{"compound": "Ba2SrWO6", "space_group": "R-3", "method": "r2SCAN", "remark": "doubtful", "directionally averaged hole effective mass (harmonic mean) [m₀]": 2.766}
{"compound": "CuVTeSe", "space_group": "Pmm2", "method": "RPBE", "total magnetic moment per atom [μB/atom]": 0.50}
{"compound": "Bi3SbTe6", "space_group": "R3m", "system": "-0.5% biaxial strain in the (0001) plane", "method": "LDA", "strain energy [meV atom⁻¹]": 0.345, "mean in-plane stress σ∥ (positive = tensile) [GPa]": -0.348}
{"compound": "EuFe12Co", "space_group": "Fm-3c", "method": "PBE+U", "E_f [eV/atom]": 0.10}
{"compound": "Ta3Nb3C2N4", "space_group": "Cm", "method": "PET-OMat-S (machine-learned potential)", "average volume per atom [Å3/atom]": 11.0}
{"compound": "As1 Nb1 O5", "space_group": "P4/nmm", "method": "MACE-MPA-0 (machine-learned potential)", "modulus of rigidity (Hill average) [GPa]": 42.96, "modulus of elasticity (Hill average) [GPa]": 110.1, "elastic stiffness constant C11 [GPa]": 200.9, "elastic stiffness constant C12 [GPa]": 67.44, "elastic stiffness constant C13 [GPa]": 46.28, "elastic stiffness constant C33 [GPa]": 93.48}
{"compound": "ordered W0.75Mo0.25O3", "space_group": "I4mm", "system": "ε_[110] = +2%, uniaxial", "method": "LDA", "remark": "doubtful: the gap is so narrow that the bands may be inverted", "me* [m₀]": 0.22}
{"compound": "Al4 Ga1 In1 P6", "space_group": "C222", "method": "HSE06@PBE", "theoretical E_gap [eV]": 2.29}